DFT results

AlGaMgO4 (#91) | r²SCAN | ΔH_f -2.85 eV per atom
TaTi3Hf3CoO16 (#1) | HSE | calculated energy gap including spin-orbit interaction 3.71 eV
ordered Ta0.25Nb0.75BO4 (#115) | HSE | volume 8.8 Å3/atom
PtRb2 (#224) | r2SCAN+rVV10 | ΔH_f 0.39 eV per atom
SnPbCaSe3 (#156) | r2SCAN+rVV10 | volume 27.5 Å3/atom
In6CdMg2Ge3P12 (#23) | r²SCAN | modulus of rigidity 35 GPa | Young's modulus 91 GPa
Pb2Sc2Ca4CO (#123) | r²SCAN | ΔH_f -1.20 eV per atom
GaSiPSe (#160) | r2SCAN+rVV10 | ΔH_f -0.39 eV per atom
VRu (Pmma) | r2SCAN, from the Fermi surface | average unscreened plasma frequency 2.76 eV
KSi2As3 (C2/c), temperature: 300 | r²SCAN | r2SCAN Boltzmann-transport lattice thermal conductivity κ_l along the best-conducting direction at 300 K 1.73 W/(m K) | isotropic average of the lattice thermal conductivity tensor at 300 K without isotopic disorder (phonon Boltzmann equation, r2SCAN meta-GGA) 1.32 W/(m K) | proportion of heat-carrying phonon scattering due to four-phonon interactions in an r2SCAN BTE calculation at 300 K 21.4 % | phonon mean-free-path at a normalised accumulated thermal conductivity of 0.5 at 300 K (Peierls–Boltzmann equation, r²SCAN) 8.8 nm | κ_ph,a (300 K, r2SCAN BTE) 1.73 W/(m K) | κ_ph(300 K) parallel to b from the Peierls–Boltzmann equation at the r²SCAN level 1.72 W/(m K)
Ga2InRu (#31) | HSE | calculated minimum direct band gap 1.23 eV
ordered ZnSn0.5Ge0.5P2 (#82) | r2SCAN+rVV10 | volume 21.0 Å3/atom
ZrMg4N4 (#2) | HSE | net spin moment 0.00 μB/atom
delta-germanium(IV) sulfide | r2SCAN+rVV10 | density ρ 3.16 g cm⁻³ | decomposition energy ΔE_d (compound minus competing phases) -115 meV per atom | E_coh 3.80 eV per atom; vs measured: GeS2 (orthorhombic, Fdd2): density = 2.94 g/cm³ (single crystal); GeS2 (phase not stated): cohesive energy = 3.63 eV per atom (heats of formation)
FePtSb6 (C2/m), (010) surface, no spin | r²SCAN | WF 4.58 eV
Bi3Sb (#229) | r2SCAN+rVV10 | density ρ 9.50 g cm⁻³ | decomposition energy ΔE_d (compound minus competing phases) 66 meV per atom | E_coh 2.55 eV per atom | DOS at E_F 0.54 per eV per atom
Cr3Fe2Ag3Li4O16 (#160) | r2SCAN+U | net spin moment 0.04 μB/atom
ordered Ge0.85Si0.15Se1.8S0.2 (#16) | HSEsol | calculated minimum direct band gap 2.10 eV | density ρ 2.76 g cm⁻³ | decomposition energy ΔE_d (compound minus competing phases) 62 meV per atom
thallium indium diselenide (#166) | r²SCAN | modulus of rigidity 22 GPa | Young's modulus 56 GPa
InGeSiP (Pmm2) | r2SCAN+rVV10 | density ρ 4.42 g cm⁻³ | decomposition energy ΔE_d (compound minus competing phases) 37 meV per atom | E_coh 3.91 eV per atom
La9Cu4Pd5O18 (P4/mmm) | r²SCAN | polarization contrast in reflectance at 633 nm 13 points | average interband ε_2 from 800 to 2500 nm 1.5 | spectrally averaged (700–1350 nm) volume-normalised absorption of a small nanosphere in water 23.4 μm² per μm³ | spectrally averaged (400–700 nm) volume-normalised absorption of a small nanosphere in water 15.5 μm² per μm³
Ta3C2 (R-3m) | r2SCAN+rVV10, for the best-conducting or the mean polarisation (remark: above a zero of ε1 at 1.62 eV that is too damped to count) | lowest plasmon excitation energy (polarization-averaged or polarized along the best-conducting direction) 22.86 eV
NbZr3N2 (#38) | GGA-PBEsol | net spin moment 0.00 μB/atom
Zn2InPS2 (Cmc21), temperature: 300 | HSE | largest principal value of the lattice thermal conductivity tensor at 300 K (HSE06, phonon BTE) 23.59 W/(m K) | direction-averaged LTC in the isotopically pure limit at 300 K (phonon BTE at the HSE06 level) 23.63 W/(m K) | four-phonon scattering rate normalized to the total rate for heat-carrying phonons at 300 K (BTE at the HSE06 level) 18.0 % | Λ_50 at 300 K (phonon BTE, HSE06) 406.5 nm | a-axis lattice thermal conductivity at 300 K (BTE, HSE06) 23.47 W/(m K) | BTE-calculated LTC along the b axis at 300 K using HSE06 22.24 W/(m K)